Computed values

triclinic Y₂Ga₂AlInN₆ (space group P1), +1.6% (001) biaxial strain by PBE → mean electron effective mass 0.35 electron masses
orthorhombic bismuth lead tantalum oxide (BiPb₂TaO₆) (space group Pmm2) by r2SCAN → mean electron effective mass 0.57 electron masses
rhombohedral barium scandium tin oxide (BaSc₂SnO₆) (space group R32) by r2SCAN → mean electron effective mass 0.45 electron masses
monoclinic lithium silver fluoride (Li₄AgF₅) (space group C2/m), +0.75% (001) biaxial strain by PBEsol → mean electron effective mass 1.04 electron masses
rhombohedral sodium lithium tantalum oxide (NaLiTa₂O₆) (space group R3) by mBJ (remark: doubtful) → mean electron effective mass 1.08 electron masses
monoclinic magnesium cadmium lead oxide (MgCdPb₂O₄) (space group Pm), +5.4% [001]/[010] shear strain by mBJ → mean electron effective mass 0.65 electron masses
monoclinic GeSi₂N₄ (space group Cc), -1.5% (001) biaxial strain by mBJ → mean electron effective mass 0.49 electron masses
bulk Janus 3R-MoSSe, +2% (0001) biaxial strain by GFN1-xTB (tight binding) (remark: doubtful: it relaxed to a cell whose proportions differ from the given one's by over 8%) → mean electron effective mass 0.85 electron masses